As measured, CaS (Fm-3m) has a density of 2.58 g/cm³ (oldhamite, specific gravity) and a cohesive energy of 925 kJ/mol (heats of formation). Calculations on rock-salt CaS with r2SCAN yield a mass density of 2.59 g/cc, a formation energy ΔE_cp relative to the most competing phases of -399 meV atom⁻¹ and a cohesive energy of 4.98 eV/atom.

Calculations on TaOF3 (#71) (spin-paired calculation) with r²SCAN+rVV10 yield a mass density of 6.72 g/cc and a cohesive energy of 6.11 eV/atom.

Calculations on HgPbP14 (Pnma) with r2SCAN yield a mass density of 3.87 g/cc and a cohesive energy of 3.23 eV/atom.

As measured, HfSi2 (orthorhombic, Cmcm) has a density of 8.03 g/cm³ (theoretical (X-ray) density). Calculations on the hafnium silicide HfSi2 (#65) with r2SCAN yield a mass density of 7.90 g/cc, a cohesive energy of 5.69 eV/atom and a N(E_F) of 0.265 per eV per atom.

With r²SCAN+rVV10, we obtain for Ag8Ge (Cmcm) a mass density of 10.19 g/cc, a formation energy ΔE_cp relative to the most competing phases of 53 meV atom⁻¹, a cohesive energy of 3.22 eV/atom and a N(E_F) of 0.26 per eV per atom.

Calculations on Rb2BaTe2 (P-3m1) with r²SCAN+rVV10 yield a mass density of 4.08 g/cc, a formation energy ΔE_cp relative to the most competing phases of 78 meV atom⁻¹ and a cohesive energy of 3.27 eV/atom.

With PBE, we obtain for the Sc-Ti-Cu compound ScTiCu4 (#129) a mass density of 6.61 g/cc, a formation energy ΔE_cp relative to the most competing phases of 64 meV atom⁻¹, a cohesive energy of 4.05 eV/atom and a N(E_F) of 0.62 per eV per atom.

Calculations on SrAlH4I (#2) with r²SCAN+rVV10 yield a mass density of 2.98 g/cc and a cohesive energy of 2.96 eV/atom.